Computed values

monoclinic TiZrHf2S8 (space group No. 10) / MACE-MPA-0+D3(BJ) (machine-learned potential) / E_mix (ref. HfZrS4 and HfTiS4, both P-3m1) 1.285 meV/atom